Simulation summary

Calculations on Ti₂SiN (No. 194) with r2SCAN yield a crystallographic density Dx of 4.68 g/cm^3, a decomposition energy ΔEd (compound minus competing phases) of 59 meV/atom, an E_coh of 6.02 eV/atom and a total DOS at the Fermi energy of 0.32 per eV per atom.
With r2SCAN+rVV10, we obtain for CsCuZrS₃ (No. 63) a crystallographic density Dx of 4.51 g/cm^3, a decomposition energy ΔEd (compound minus competing phases) of -114 meV/atom and an E_coh of 4.88 eV/atom.
Calculations on CuIn2AsS2 (I-4m2) with r2SCAN yield a crystallographic density Dx of 5.08 g/cm^3, a decomposition energy ΔEd (compound minus competing phases) of 34 meV/atom and an E_coh of 3.43 eV/atom.
With r2SCAN+rVV10, we obtain for Ba₃CaNb₂O₉ (No. 164) a crystallographic density Dx of 5.93 g/cm^3, a decomposition energy ΔEd (compound minus competing phases) of -60 meV/atom and an E_coh of 6.52 eV/atom.
With r2SCAN, we obtain for Na2AgIn2 (R-3m) a crystallographic density Dx of 5.60 g/cm^3, a decomposition energy ΔEd (compound minus competing phases) of 74 meV/atom, an E_coh of 2.10 eV/atom and a total DOS at the Fermi energy of 0.24 per eV per atom.
Calculations on Na₂Ti₃O₇ (No. 11) with r2SCAN yield a crystallographic density Dx of 3.46 g/cm^3, a decomposition energy ΔEd (compound minus competing phases) of 8 meV/atom and an E_coh of 6.03 eV/atom. Experimentally, it has a density of 3.507 g/cm³.
With r2SCAN, we obtain for InGa₂AlO₆ (No. 15) a crystallographic density Dx of 5.68 g/cm^3, a decomposition energy ΔEd (compound minus competing phases) of 40 meV/atom and an E_coh of 5.14 eV/atom.
Calculations on Pb₁₅HfZr₁₆O₄₈ (No. 8) with r2SCAN yield a crystallographic density Dx of 7.97 g/cm^3, an E_coh of 6.17 eV/atom and a total DOS at the Fermi energy of 0.07 per eV per atom.
Calculations on LaAu₃Ge₂ (No. 12) with r2SCAN yield a crystallographic density Dx of 11.65 g/cm^3, a decomposition energy ΔEd (compound minus competing phases) of 15 meV/atom, an E_coh of 4.19 eV/atom and a total DOS at the Fermi energy of 0.28 per eV per atom.
Calculations on DyRu2Si2 (I4/mmm) with r2SCAN yield a crystallographic density Dx of 8.49 g/cm^3, a decomposition energy ΔEd (compound minus competing phases) of -171 meV/atom and a total DOS at the Fermi energy of 0.42 per eV per atom.
Calculations on Ti₃TaC₂ (No. 166) with r2SCAN yield a crystallographic density Dx of 7.22 g/cm^3, a decomposition energy ΔEd (compound minus competing phases) of 62 meV/atom, an E_coh of 6.90 eV/atom and a total DOS at the Fermi energy of 0.73 per eV per atom.
With r2SCAN, we obtain for Ba₇CdTa₃₂O₈₈ (No. 149) a crystallographic density Dx of 8.03 g/cm^3, a decomposition energy ΔEd (compound minus competing phases) of 10 meV/atom and an E_coh of 7.21 eV/atom.
Calculations on Cd₃Se₂S (No. 9) with r2SCAN+rVV10 yield a crystallographic density Dx of 5.36 g/cm^3, a decomposition energy ΔEd (compound minus competing phases) of 3 meV/atom and an E_coh of 2.82 eV/atom.
With rev-vdW-DF2, we obtain for WSi₁₅F₆₄ (No. 215) a crystallographic density Dx of 2.36 g/cm^3 and a decomposition energy ΔEd (compound minus competing phases) of 34 meV/atom.
Calculations on CaAl2O4 (P63) with r2SCAN yield a crystallographic density Dx of 2.94 g/cm^3, a decomposition energy ΔEd (compound minus competing phases) of 20 meV/atom and an E_coh of 6.25 eV/atom. In experiments on CaAl2O4 (monoclinic, P21/c), the density is 2.95 g/cm³.
With r2SCAN, we obtain for MgPt (P4/mmm) a crystallographic density Dx of 11.79 g/cm^3, an E_coh of 4.61 eV/atom and a total DOS at the Fermi energy of 0.195 per eV per atom.
Calculations on LaRu₃B₂ (No. 191) with r2SCAN yield a crystallographic density Dx of 9.46 g/cm^3, a decomposition energy ΔEd (compound minus competing phases) of 50 meV/atom, an E_coh of 6.31 eV/atom and a total DOS at the Fermi energy of 0.62 per eV per atom.
Calculations on SrGa₄O₇ (No. 15) with r2SCAN yield a crystallographic density Dx of 4.64 g/cm^3, a decomposition energy ΔEd (compound minus competing phases) of 6 meV/atom and an E_coh of 5.02 eV/atom.
With r2SCAN+U, we obtain for Li4Mn3Ti5O16 (Cm) a crystallographic density Dx of 3.94 g/cm^3 and a decomposition energy ΔEd (compound minus competing phases) of 41 meV/atom.
With r2SCAN, we obtain for Cu₂CdTiSeS₃ (No. 8) a crystallographic density Dx of 4.61 g/cm^3, a decomposition energy ΔEd (compound minus competing phases) of 65 meV/atom and an E_coh of 3.94 eV/atom.
With r2SCAN+rVV10, we obtain for HfBi (No. 129) a crystallographic density Dx of 12.33 g/cm^3, a decomposition energy ΔEd (compound minus competing phases) of 34 meV/atom, an E_coh of 4.87 eV/atom and a total DOS at the Fermi energy of 0.53 per eV per atom.
With vdW-DF-cx, we obtain for PbGe₄Te₄Se (No. 160) a crystallographic density Dx of 6.66 g/cm^3 and a decomposition energy ΔEd (compound minus competing phases) of 14 meV/atom.
With r2SCAN+U, we obtain for BaFe₂(PO₄)₂ (No. 14) a crystallographic density Dx of 4.23 g/cm^3 and a decomposition energy ΔEd (compound minus competing phases) of 22 meV/atom.
With r2SCAN, we obtain for YBi₇Zn₁₆V₈O₄₈ (No. 1) a crystallographic density Dx of 6.07 g/cm^3, a decomposition energy ΔEd (compound minus competing phases) of 16 meV/atom and an E_coh of 4.71 eV/atom.